Calculated properties

HISS gives Sc2FePd (P4/mmm) a density of states within about 0.2 eV of the Fermi level of 0.185 states/eV per atom and a mean Fermi velocity of 6.889 10⁵ m/s. r²SCAN predicts that A15 Mo3Sn (ε_biax = -3% in the (001) plane) has a density of states within about 0.2 eV of the Fermi level of 0.550 states/eV per atom, an energy relative to the unstrained cell of 47.57 meV/atom and a mean in-plane stress, positive in tension of -16.29 GPa.